When orthorhombic InGeBr3 in Cmcm, orthorhombic is calculated with r2SCAN+rVV10, the formation energy from the elements is -0.63 eV/atom.
We ran r2SCAN+U+rVV10 on orthorhombic Cs2CoI4 in Pnma, orthorhombic and found that its formation energy from the elements is -1.19 eV/atom.
We ran r2SCAN on FeInZrSe3 in Cmcm and found that its formation energy from the elements is -0.89 eV/atom.
We ran r2SCAN on Y3InN in Pm-3m and found that its formation energy from the elements is -1.18 eV/atom.